Simulation summary

Task: estimate the r²SCAN (VASP) result for interstitial Cu at the intrinsic stacking fault on (111) in AlP (space group F-43m) (charge +1, relative to its lowest site in the bulk on the polar fault's lower-energy side) (remark: not checked against measurements; uncertain by about 0.005 eV from the potential step across the fault).
Answer: site energy at 0.5 Å from the fault center toward the anion face, next to 3 P 0.234 eV, defect site energy at a distance of 1.5 Å from the central plane of the fault in the anion-face direction (coordination: 1 P, 1 Al) 0.393 eV, defect site energy at a distance of 1.6 Å from the central plane of the fault in the anion-face direction (coordination: 3 P, 3 Al) 0.417 eV, site energy E_site for a position adjacent to 3 P and 3 Al, offset 1.6 Å from the middle of the fault toward the cation-polar face 0.397 eV, relative defect energy ΔE at a site neighbouring 3 P, 2.7 Å from the fault mid-plane on the cation-face side 0.218 eV and site energy at 4.4 Å from the fault center toward the anion face, next to 4 P 0.058 eV

Q: What does HSE06 on r²SCAN geometries (VASP) give for substitutional Si on the Sb site at the (111) intrinsic stacking fault in In1 Sb1 (space group F-43m) (net charge -1, measured from its energy in the bulk on whichever side of the polar fault is lower in energy) (remark: not checked against measurements; uncertain by about 0.005 eV from the potential step across the fault)?
A: The relative defect energy ΔE at a hexagonal (h) site 0.5 Å from the fault mid-plane towards the anion-polar face is 0.036 eV, the E_site at d = 3.3 Å from the fault center (cation-face side, hexagonal layer) is 0.025 eV and the site energy at 4.3 Å from the fault center toward the anion face (cubic stacking) is 0.010 eV.

Task: estimate the r²SCAN (VASP) result for Ti on Ge's site at the extrinsic stacking fault on (111) in Ge (space group Fd-3m) (charge 0, relative to its site in the bulk) (remark: not checked against measurements).
Answer: segregation energy in a cubic-stacked layer 1.2 Å from the fault centre -0.073 eV, segregation energy in a hexagonally stacked layer 2.0 Å from the fault centre -0.106 eV, segregation energy in a hexagonally stacked layer 4.5 Å from the fault centre -0.115 eV, segregation energy in a cubic-stacked layer 5.3 Å from the fault centre -0.064 eV and segregation energy in a cubic-stacked layer 8.6 Å from the fault centre 0.001 eV

Q: What does HSE06 on r²SCAN geometries (VASP) give for interstitial hydrogen at an extrinsic stacking fault (ESF) on the (111) plane of As1 Ga1 (space group F-43m) (+1 charge state, referenced to its preferred bulk site on the energetically favored side of the polar fault) (remark: not checked against measurements; uncertain by about 0.005 eV from the potential step across the fault)?
A: The relative defect energy ΔE at a site neighbouring 1 As, 1.6 Å from the fault mid-plane on the cation-face side is -0.008 eV and the relative defect energy ΔE at a site neighbouring 1 As, 3.4 Å from the fault mid-plane on the cation-face side is -0.050 eV.

Task: estimate the PBEsol on rescaled r²SCAN geometries (VASP) result for Sn substituting for Ga at the (111) coherent twin boundary in Ga1 P1 (space group F-43m) (polar rotation twin boundary, defect charge +1, with respect to the same defect in the bulk on the lower-energy side) (remark: not checked against measurements; uncertain by about 0.005 eV from the potential step across the fault).
Answer: relative defect energy ΔE at a hexagonal (h) site 1.2 Å from the fault mid-plane towards the anion-polar face -0.023 eV and E_seg (cubic stacking, 2.0 Å from the fault midplane toward the cation face) -0.012 eV

Task: estimate the PBEsol on rescaled r²SCAN geometries (VASP) result for gallium substituting for silicon at a double Shockley-type stacking fault on (0001), (6,2) in Zhdanov notation, in C1 Si1 (space group P63mc) (4H host, Zhdanov sequence running toward the Si-terminated surface, -1 charge state, energy zero at its bulk hexagonal site on the polar SF's lower-energy side) (remark: not checked against measurements; uncertain by about 0.01 eV from the potential step across the fault).
Answer: site energy at 0.9 Å from the fault center toward the anion face (cubic stacking) 0.214 eV, E_seg (cubic stacking, 1.6 Å from the fault midplane toward the cation face) 0.149 eV and E_seg (cubic stacking, 4.1 Å from the fault midplane toward the cation face) 0.082 eV

Q: What does r²SCAN (VASP) give for S_Si at the ESF on the (111) plane in Si (space group Fd-3m) (defect charge 0, its bulk site taken as zero) (remark: not checked against measurements)?
A: The segregation energy in a cubic-stacked layer 1.2 Å from the fault centre is -0.089 eV, the segregation energy in a hexagonally stacked layer 2.0 Å from the fault centre is 0.053 eV, the segregation energy in a hexagonally stacked layer 4.3 Å from the fault centre is 0.041 eV, the segregation energy in a cubic-stacked layer 5.1 Å from the fault centre is -0.112 eV and the segregation energy in a cubic-stacked layer 13.8 Å from the fault centre is 0.007 eV.

Task: estimate the r²SCAN (VASP) result for Nb substituting for Al at the (111) antiphase boundary in Al3 Sc1 (space group Pm-3m) (shift vector (1/2)[1-10], taking its bulk site as zero) (remark: not checked against measurements).
Answer: E_seg (1.1 Å from the fault midplane, coordinated by 8 Al + 4 Sc) -0.164 eV, E_seg (1.1 Å from the fault midplane, coordinated by 9 Al + 3 Sc) -1.470 eV, E_seg (3.5 Å from the fault midplane, coordinated by 4 Sc + 8 Al) 0.122 eV and E_seg (10.6 Å from the fault midplane, coordinated by 4 Sc + 8 Al) 0.012 eV